Computed values

We ran r2SCAN-L on Hᵢ[0] in rhombohedral GaB₄P₅ (R3m, No. 160) (30-atom cell, μi = μi(pure element)) (remark: doubtful: it includes the strain energy of another functional's geometry) and found that its energy of formation is 1.86 eV.
We ran HSE06 on As_Ge (site 1 of 5) in trigonal Sn₅Ge₅Si₂ (P3m1, No. 156) (on 1 of 15 sublattice sites) (remark: doubtful: it includes the strain energy of another functional's geometry) and found that its energy of substitution is 0.38 eV.
When the (010) surface of ScIn3S6 (P21/m) (5.7 Å film) is calculated with HISS, the calculated lowest direct bandgap is 2.460 eV.
When orthorhombic CdAg₂SiSe₂Te₂ (Fmm2, No. 42) is calculated with PBEsol, the heat of formation is -0.20 eV per atom.
When tetragonal Bi₂SnY₄ (I4̄2d, No. 122) is calculated with AM05, the near-Fermi-level density of states (DOS, window half-width ≈ 0.4 eV) is 0.875 states/eV per atom.
We ran PBEsol on Mn_Pt in tetragonal AlCuPt₂ (P4/mmm, No. 123) (on 1 of 16 sublattice sites) and found that its near-Fermi-level density of states (DOS, window half-width ≈ 0.4 eV) is 0.276 states/eV per atom, its spin polarization near the Fermi level is -26.24 %, its total magnetic moment per cell is 3.916 μ_B and its maximum local spin moment is 3.477 μ_B.
We ran r2SCAN+SOC on the (110) surface plane of fluorite PaO₂ (5.7 Å thick layer) and found that its work function is 2.08 eV.
When Sr substituting for Ba in BaTiBi3 (P63/mmc) (1 in 6) is calculated with HSE06 (remark: doubtful: it includes the strain energy of another functional's geometry), the energy of substitution is 0.56 eV.
When ScHf2Zn9 (C2/m) is calculated with r2SCAN+SOC, the near-Fermi-level density of states (DOS, window half-width ≈ 0.4 eV) is 0.577 states/eV per atom.
We ran r2SCAN on Li_Zn in monoclinic Sn₂Zn₂Rb₃Cs (Pm, No. 6) (on 1 of 8 sublattice sites) and found that its total magnetic moment per cell is 0.997 μ_B and its maximum local spin moment is 0.098 μ_B.
We ran r2SCAN on a (110)-cut slab of AlNiPt₂Co₂ (about 8 Å thick, with boron in place of the outermost aluminum) and found that its maximum local spin moment is 2.236 μ_B.
We ran r2SCAN on Ge_Al in hexagonal AlGaLa (P6₃/mmc, No. 194) (on 1 of 8 sublattice sites) and found that its energy of substitution is -0.67 eV.